{"compound": "Ga₃P₂As", "space_group": "P3m1, trigonal", "system": "(112̄0) face, d_slab = 5.8 Å", "method": "PET-OMat-S+D3(BJ) (machine-learned potential)", "surface formation energy [J/m2]": 0.97}